formula & space group & method & calculated lowest direct bandgap [eV] \\
\hline
MgWN$_{2}$ & P6$_{3}$/mmc, No. 194 & DSH+SOC & 2.313 \\